Simulation summary

AlK₂NaP₂ (Ibam, orthorhombic) | r²SCAN+U ΔSCF, scaled to measurement | energy of the first 4f → 5d absorption band of Eu²⁺: 1.79 eV | 5d → 4f emission energy Eem of Eu²⁺: 1.59 eV
BNaO₂ (I4̄2d, tetragonal) | r²SCAN+U ΔSCF, scaled to measurement | energy of the first 4f → 5d absorption band of Eu²⁺: 3.07 eV | 5d → 4f emission energy Eem of Eu²⁺: 2.93 eV